Computed values

Task: estimate the r2SCAN+rVV10 result for rhombohedral yttrium bismuth telluride (YBiTe3) [R3m, rhombohedral].
Answer: shear modulus 19.5 GPa, Young's modulus 48.2 GPa, Poisson ratio 0.23, density 6.55 g/cm³, hydrostatic bulk modulus 29.3 GPa and universal anisotropy index 0.84
In the lab, YBiTe3 (Bi2Te2S type, R-3m) shows a density of 6.78 g/cm³ (directly measured density).

Task: estimate the DFT (r2SCAN) result for orthorhombic scandium iridium silicide (Sc2Ir3Si5) [Ibam, orthorhombic].
Answer: permittivity at 633 nm (ε1) 7.1 and permittivity at 633 nm (ε2) 15

Q: What does DFT (r2SCAN) give for orthorhombic intermetallic La5Ga2 [Ibam, orthorhombic]?
A: The nearest neighbours (La–Ga) is 3.14 Å.

Task: estimate the r2SCAN+rVV10 result for trigonal bismuth hafnium selenide (BiHfSe) [P3m1, trigonal].
Answer: field gradient Vzz (Bi) -76.6 ×10²¹ V/m², field gradient's asymmetry (Bi) 0.00, quadrupole coupling size (Bi) 781 MHz, highest NQR line (Bi) 130 MHz, field gradient Vzz (Hf) -7.93 ×10²¹ V/m² and field gradient's asymmetry (Hf) 0.00